compound  case  functional  remark  result
reaction MoH2Cp2* + H* → MoHCp2* + H2* on Si-terminated hexagonal MoSi2(10-11)  -  harmonic transition-state theory on rev-vdW-DF2  this method missed its lab check on barriers; the surface itself rearranges  log10(k_rev/s⁻¹) at 300 °C, per site at unit coverages 0.8
interstitial Cl in a-InGaZnO4 cooled at a rate of 270 K ps⁻¹  at a site where it rests at charge -1 as a chloride ion, with Cl bonded to Zn at 2.39 Å, In at 2.53 Å, Ga at 2.57 Å, Fermi level at the conduction band minimum, against ½Cl2  DD-PBE0  a learned potential made the glass; not checked against measurements; one site in one model; includes a lasting rearrangement of the glass  E_f (q = -1) -1.56 eV
a free-standing (100) film of 5 cation layers cut from tetragonal (P42/nmc) Hf0.5Zr0.5O2  indexed on a 3.6 × 3.6 × 5.2 Å cell, Hf and Zr in alternate planes, bare  r2SCAN+rVV10  not checked against measurements  average bond distance in metal layer 1 counting inward from the surface (mean of top and bottom) 2.118 angstrom; average bond distance in metal layer 2 counting inward from the surface (mean of top and bottom) 2.173 angstrom; average bond distance in metal layer 3 counting inward from the surface (mean of top and bottom) 2.127 angstrom
amorphous SiO2 surface bearing 4.1 OH groups per nm²  reaction C8H11O2Si* + H2 → C8H12O2Si + H* at a full inhibitor layer of trimethoxy(phenyl)silane (bound by SiPh(OMe)3 + H* → SiC8H11O2* + CH4O; 2.1 per nm²), 1.45 nm² cell  r2SCAN+rVV10  one patch of a glass that a learned potential made; the slab has a lower form  Bader net atomic charge of the reacting O at the saddle point -1.56 e; Bader net atomic charge of the reacting Si at the saddle point 3.17 e